With GGA-PBE, we obtain for SrHCl [P4/nmm] an average electron effective mass of 0.58 mₑ. With GGA-PBEsol, we obtain for the (1 1 0) facet of LaLuN2 [P4/mmm, tetragonal] (12.4-Å-thick slab) (remark: doubtful: the k-points may have missed a band edge, or a crossing of bands) a valence band maximum below the vacuum level of 2.33 eV. With r²SCAN, we obtain for the (1 1 0) facet of rock-salt yttrium mononitride (8.6-Å-thick slab) an average distance from each atom to its closest neighbor of 2.327 angstrom, a slab thickness d between the centres of the outermost atoms of 6.702 angstrom and a shortest interatomic distance of 2.285 angstrom. Calculations on an atomically thin sheet of brucite H2MgO2 [P-3m1, trigonal] (4L) with LDA yield a calculated E_gap of 4.00 eV. Calculations on Al_C in CSi7 [Pmm2, orthorhombic] (substituted fraction x = 1/4) with MACE-MPA-0 (machine-learned potential) yield an energy of substitution of -0.86 eV. Calculations on a (100) film of AgAl3 (about 10 Å thick ({111} on the underlying cubic axes)) with r²SCAN yield an electron work function of 4.07 eV. Calculations on Ba3Al3Si2Ge [R32, rhombohedral] with revPBE+D3(BJ) yield a calculated E_gap of 0.00 eV. Calculations on GeSiCSn [R3m, rhombohedral] with GGA-PBEsol yield a cell volume per atom of 18.4 Å³/atom. With GGA-PBEsol, we obtain for neutral V_Sc in ScAlCTe [R3m, rhombohedral] (supercell of 28 atoms) a net spin magnetic moment per cell of 3 μ_B and a maximum spin magnetic moment on a single atom of 0.174 μ_B. With LDA, we obtain for the (1 1 0) facet of LaMgSi [I41md, tetragonal] (6.1-Å-thick slab) an electron work function of 3.68 eV. With SevenNet-l3i5 (machine-learned potential), we obtain for neutral V_Nb in TiNbGe4 [F222, orthorhombic] (supercell size: 36 atoms, reference: pure elements) a defect formation enthalpy ΔH_f of 2.58 eV. Calculations on ScAlO3 [R3c] with HSE03 yield a calculated E_gap of 6.31 eV.